When Ti4MoCu3 [P4/mmm] is calculated with OFR2, the DOS within ~0.2 eV of E$_F$ is 0.830 states/eV per atom, the degree of spin polarisation around E$_F$ is -3.36 % and the maximum spin magnetic moment on a single atom is 0.679 μ_B.
We ran r2SCAN-L on Zr$_3$RuPd$_2$Al$_3$ [P$\bar{6}$2m] and found that its DOS within ~0.2 eV of E$_F$ is 0.745 states/eV per atom.
When CdNbPd$_2$ [P4/mmm] is calculated with HSE06, the DOS within ~0.2 eV of E$_F$ is 0.386 states/eV per atom, the average electron speed at the Fermi level is 6.472 10⁵ m/s, the G$_H$ is 62.69 GPa, the Young's modulus E in the Hill approximation is 165.7 GPa, the stiffness matrix element C11 is 266.1 GPa and the stiffness matrix element C12 is 81.06 GPa.
We ran LDA on Sr$_4$As [Pm$\bar{3}$m] (in the Ba$_4$As lattice) (remark: doubtful: the average over energy may be far from the value at the Fermi level itself, and can even change the other way) and found that its DOS within ~0.2 eV of E$_F$ is 1.247 states/eV per atom.
When CoCu$_2$ [P$\bar{6}$2m] (in the CoAl$_2$ lattice) is calculated with PBEsol, the DOS within ~0.2 eV of E$_F$ is 1.464 states/eV per atom, the degree of spin polarisation around E$_F$ is -78.78 % and the maximum spin magnetic moment on a single atom is 1.620 μ_B.
We ran HSE06 on Ge$_2$SSe$_2$Te [P3m1] and found that its DOS within ~0.2 eV of E$_F$ is 0.358 states/eV per atom.
We ran PBEsol on MgHf$_3$N$_4$ [Pm$\bar{3}$m] and found that its DOS within ~0.2 eV of E$_F$ is 0.148 states/eV per atom, its G$_H$ is 194.8 GPa, its Young's modulus E in the Hill approximation is 469.8 GPa, its stiffness matrix element C11 is 581.8 GPa, its stiffness matrix element C12 is 108.7 GPa and its stiffness matrix element C44 is 171.0 GPa.
When CdTlF$_6$ [R$\bar{3}$] is calculated with vdW-DF2, the DOS within ~0.2 eV of E$_F$ is 0.485 states/eV per atom.
When CaRh$_2$Zn$_2$B [P4/mmm] is calculated with HISS, the DOS within ~0.2 eV of E$_F$ is 0.254 states/eV per atom, the G$_H$ is 72.82 GPa, the Young's modulus E in the Hill approximation is 182.3 GPa, the stiffness matrix element C11 is 309.9 GPa, the stiffness matrix element C12 is 72.49 GPa and the stiffness matrix element C13 is 47.86 GPa.
We ran HSE06 on Li$_2$LaS$_3$ [P$\bar{3}$m1] and found that its DOS within ~0.2 eV of E$_F$ is 0.623 states/eV per atom, its stiffness matrix element C11 is 73.12 GPa, its stiffness matrix element C12 is 37.72 GPa, its stiffness matrix element C13 is 23.68 GPa, its stiffness matrix element C33 is 48.35 GPa and its stiffness matrix element C44 is -24.34 GPa.
When Ba2LiAuAs2 [P-6m2] (-1% biaxial strain in the (10-10) plane) is calculated with vdW-DF3-opt2, the DOS within ~0.2 eV of E$_F$ is 0.025 states/eV per atom.
We ran rev-vdW-DF2 on ScPt$_2$Sn [I4/mmm] and found that its DOS within ~0.2 eV of E$_F$ is 0.526 states/eV per atom and its average electron speed at the Fermi level is 6.046 10⁵ m/s.
When Sr$_4$PtPd [C2/m] is calculated with r2SCAN, the DOS within ~0.2 eV of E$_F$ is 0.335 states/eV per atom, the G$_H$ is 7.74 GPa, the Young's modulus E in the Hill approximation is 20.41 GPa, the ν$_{VRH}$ is 0.318, the longitudinal wave speed c$_L$ in a polycrystal is 2.521 km/s and the transverse acoustic velocity v$_T$ in polycrystalline form is 1.302 km/s.
We ran HSE12 on η-Ti$_3$N$_2$ (external pressure of 20 GPa) and found that its DOS within ~0.2 eV of E$_F$ is 0.205 states/eV per atom.
We ran LDA+U on ScMn$_2$Si$_2$ [I4/mmm] (in the DyMn$_2$Si$_2$ lattice) and found that its DOS within ~0.2 eV of E$_F$ is 0.607 states/eV per atom, its degree of spin polarisation around E$_F$ is -3.71 % and its maximum spin magnetic moment on a single atom is 1.673 μ_B.
We ran revTPSS on Ti3Ru [P4/mmm] and found that its DOS within ~0.2 eV of E$_F$ is 1.243 states/eV per atom and its average electron speed at the Fermi level is 2.857 10⁵ m/s.
When IrAuSn$_4$ [P4/mmm] is calculated with r2SCAN+SOC, the DOS within ~0.2 eV of E$_F$ is 0.349 states/eV per atom.
We ran r2SCAN+D3(BJ) on Mo$_2$VC [P6$_3$/mmc] (in the Ti$_2$VC lattice) and found that its DOS within ~0.2 eV of E$_F$ is 0.562 states/eV per atom, its degree of spin polarisation around E$_F$ is 23.01 % and its maximum spin magnetic moment on a single atom is 1.259 μ_B.
We ran LDA on AuCu2Al [Pmmm] (on the lattice of AuCu2Zn) and found that its DOS within ~0.2 eV of E$_F$ is 0.303 states/eV per atom and its average electron speed at the Fermi level is 9.554 10⁵ m/s.
We ran r2SCAN on NbVCo$_2$Sb$_2$ [P$\bar{4}$m2] and found that its DOS within ~0.2 eV of E$_F$ is 0.577 states/eV per atom, its degree of spin polarisation around E$_F$ is 97.03 % and its maximum spin magnetic moment on a single atom is 2.121 μ_B.
We ran mBEEF on MgCdZn [Imma] and found that its DOS within ~0.2 eV of E$_F$ is 0.261 states/eV per atom.
When YRhAu$_2$ [I4/mmm] is calculated with LDA, the DOS within ~0.2 eV of E$_F$ is 0.324 states/eV per atom and the average electron speed at the Fermi level is 4.784 10⁵ m/s.
We ran r2SCAN on MnFe2In [Fm-3m] and found that its DOS within ~0.2 eV of E$_F$ is 0.846 states/eV per atom, its average electron speed at the Fermi level is 2.974 10⁵ m/s, its degree of spin polarisation around E$_F$ is -34.95 % and its maximum spin magnetic moment on a single atom is 4.082 μ_B.
When SrMgTiPt$_2$ [I$\bar{4}$m2] is calculated with r2SCAN, the DOS within ~0.2 eV of E$_F$ is 0.794 states/eV per atom.
When Mn$_3$Sn$_2$Al [Cmmm] is calculated with PBEsol+SOC (remark: not the ground state), the DOS within ~0.2 eV of E$_F$ is 0.741 states/eV per atom, the maximum spin magnetic moment on a single atom is 3.213 μ_B and the maximum absolute site-resolved orbital moment m$_{orb}$ is 0.032 μ_B.
We ran LAK on CsCl-type VRu and found that its DOS within ~0.2 eV of E$_F$ is 1.546 states/eV per atom and its average electron speed at the Fermi level is 3.075 10⁵ m/s.
We ran HISS+SOC on NbWTiC$_3$ [P3m1] (in the NbWSiC$_3$ lattice) and found that its DOS within ~0.2 eV of E$_F$ is 0.255 states/eV per atom.
When W2Ru2CuAl3 [P4mm] is calculated with HSE06, the DOS within ~0.2 eV of E$_F$ is 0.521 states/eV per atom.
We ran r2SCAN+rVV10 on CrGa2S4 [P-3m1] (+1.5% biaxial strain in the (0001) plane, other dimensions held) and found that its DOS within ~0.2 eV of E$_F$ is 0.529 states/eV per atom, its degree of spin polarisation around E$_F$ is 76.33 %, its maximum spin magnetic moment on a single atom is 3.525 μ_B, its E(ε) − E(0) is 3.847 meV per atom and its average in-plane stress (tensile positive) is 1.929 GPa.
When Ta$_3$W$_2$Mo [P2/m] is calculated with WC, the DOS within ~0.2 eV of E$_F$ is 0.716 states/eV per atom.
When ZnHfBi [P4/nmm] is calculated with LDA, the DOS within ~0.2 eV of E$_F$ is 0.444 states/eV per atom.
When ZnY2Sc [P4/mmm] is calculated with HSE06, the DOS within ~0.2 eV of E$_F$ is 1.168 states/eV per atom and the average electron speed at the Fermi level is 2.121 10⁵ m/s.